DFT results

HSE gives MnTe2 (P63mc) (on the lattice of TiTe2) a calculated band gap of 0.0 eV.